{"formula": "gas-phase reaction V(NMe2)4 → VH(NMe2)3 + MeN=CH2", "xc": "transition-state theory on ωB97M(2)//PBE0-D3(BJ)", "remark": "not checked against measurements", "common logarithm of the unimolecular rate coefficient in the high-pressure limit (s⁻¹), 200 °C": -8.7, "common logarithm of the unimolecular rate coefficient in the high-pressure limit (s⁻¹), 300 °C": -4.8, "common logarithm of the unimolecular rate coefficient in the high-pressure limit (s⁻¹), 400 °C": -2.0}